Computed values

PBEsol predicts that Se on N's site in β-Si3N4 (P63/m) (2c (on the threefold axis) N site, charge -1) (remark: its small supercell probably lowers the symmetry) has an on-site spring constant k_min of selenium in the most compliant direction of 8.1 eV/Å², an on-site force constant of Se along the intermediate principal axis of 21.6 eV/Å² and a Se self-force constant along the stiffest principal axis of 24.2 eV/Å².